{"compound": "rutile-type zirconium oxide", "method": "optB88-vdW", "remark": "doubtful: it includes the strain energy of another functional's geometry", "ΔE vs. fluorite phase [meV/atom]": 6.47}
{"compound": "LiAg2", "space_group": "P2/m", "system": "+1% uniaxial deformation along [010]", "method": "SevenNet-l3i5 (machine-learned potential)", "average volume per atom [Å³ per atom]": 16.8}
{"compound": "LaCu2Ge2", "space_group": "I4/mmm", "method": "PBEsol", "average volume per atom [Å³ per atom]": 17.6}
{"compound": "VSn3S7Te", "space_group": "R3m", "method": "SevenNet-0 (machine-learned potential)", "remark": "without LO-TO splitting", "top zone-centre optical mode [cm⁻¹]": 277}